Computed values

* single layer of SnS-type SnS, at +4% biaxial strain, in a form with the cell's two metals shifted opposite ways, on the polar form's lattice: r2SCAN+rVV10 (remark: not checked against measurements) energy referenced to the polar state 98.34 meV per 4-atom cell
* the reaction CH3CH(CH2)CH3* → CH3C(CH2)CH3* + H* on Al/Ni-terminated NiAl(110): optB88-vdW//rev-vdW-DF2 (remark: not checked against measurements) surface reaction energy ΔE, each adsorbate in its own cell -0.07 eV
* one Pd atom on free-standing pristine monolayer h-BN, at 2% biaxial tension: RPBE on r2SCAN+rVV10 geometries (remark: not checked against measurements) E_b for penetration through the sheet, from the landing site 6.87 eV
* InGaZnO₄ (indium gallium zinc oxide) (P2/m), Zn_Ga-Al_Ga associate, Ga and Zn ordered in rows, charge 0, spin 1/2, about Cs symmetry, nucleus: In with 6 O at 2.15 to 2.23 Å, 4.42 Å from the atom with the most spin, mean of 2 alike: DD-PBE0 on HSE06 geometries local spin population from Voronoi analysis 0.000 electrons
* one Nb atom on a perfect GaS monolayer without a substrate, at its adsorption site: r2SCAN+rVV10 (remark: this method missed its lab check) distance from the sheet's mid-plane 4.18 Å
* solid Al2(OtBu)6, molecular crystal, space group P-1, 1 formula unit per primitive cell, hypothetical packing copied from the In analogue, an ordered model of a disordered crystal: r2SCAN+rVV10//rev-vdW-DF2 (remark: the same calculation in rev-vdW-DF2 missed its lab check on differences between like compounds; melting and decomposition are ignored) log10 vapour pressure (Pa) at 25 °C -5.1, log10 vapour pressure (Pa) at 100 °C -0.3, log10 vapour pressure (Pa) at 150 °C 1.9, log10 vapour pressure (Pa) at 200 °C 3.6, T_sub at a vapor pressure of 1 Torr 430 K
* bare wurtzite ZnO(10-10), recoil ejection of O from the surface, topmost O, bonded to 3 Zn atoms of the slab, initial velocity along the outward normal, 1.34 nm² supercell, T = 0 K: r2SCAN+rVV10 on r2SCAN geometries (remark: not checked against measurements) unrelaxed binding energy of O (cost of removal as a neutral atom, all atoms fixed) 6.32 eV
* iPr-dad adsorbed on Si-terminated NiSi2(111), iPr-dad: 1,4-diisopropyl-1,4-diazabutadiene: rev-vdW-DF2 minimum adsorbate–surface N–Si distance 1.75 Å, largest C-C bond length inside the adsorbate 1.53 Å, longest intra-adsorbate C-N bond length 1.49 Å
* the aqueous oxidation of the Si-Si bond of SiHF2-SiH3 (a cluster model of silicon) by peracetic acid, 3 further explicit waters, etchant at 1 mol/L, multistep oxidation: ωB97M-V/C-PCM//B3LYP-D4 (remark: this method missed its lab check) Gibbs free energy of the reactant complex relative to the separated reactants at 25 °C 24.7 kJ/mol, ΔG(INT) vs. separated reactants (adduct, 25 °C) 50.4 kJ/mol, Gibbs energy of the second transition state relative to the separated reactants (2 Si-O bonds form, Si-Si breaks and O-O breaks, 25 °C) 75.6 kJ/mol, Gibbs energy ΔG of the post-reactive complex relative to the reactants at infinite separation (25 °C) -526.5 kJ/mol
* amorphous Si2N2O, reaction Si-N + H2 → Si-H + H-N of one molecule with one Si-N bond, mean over 3 typical bonds: rev-vdW-DF2 on r2SCAN+rVV10 geometries (remark: the same calculation in r2SCAN+rVV10 missed its lab check on reaction energies; a learned potential made the glass; at some sites the attacked bond doesn't fully break) energy change on reaction, starting from the free gas and the gas-free glass (negative when favoured) 1.82 eV
* a shorted capacitor of wurtzite AlN (0001) between VO2-ended SrVO3(001) electrodes, 8 cation planes thick, cubic perovskite SrVO3 strained to fit the film, abrupt single-domain model: RPBE on r2SCAN+rVV10 geometries (remark: the same calculation in r2SCAN+rVV10 missed its lab check; an electrode reconstructed; sensitive to spin; includes any change in the interface's bonding) ferroelectric modulation of the electron barrier height (polarisation away from minus towards the electrode) 1.56 eV
* aqueous oxidation of the Ge-Ge bond of GeH2(GeH3)-GeH3 (a cluster model of germanium) by H2O2 with H3O⁺, 3 additional explicit water molecules, 1 M preassociated etchant, single-step oxidation: ωB97M-V/C-PCM//B3LYP-D4 (remark: this method missed its lab check; probably too high, as this functional overestimates saddles with a long O-O bond; ωB97M-V's barriers for Ge and SiGe are far above those from measured etch rates) Gibbs energy of activation at 25 °C taken as the largest increase from the reactants or any preceding minimum 143.4 kJ/mol, base-10 logarithm of the per-bond Eyring rate in s⁻¹ at 25 °C and a pre-associated etchant concentration of 1 mol L⁻¹ -12.3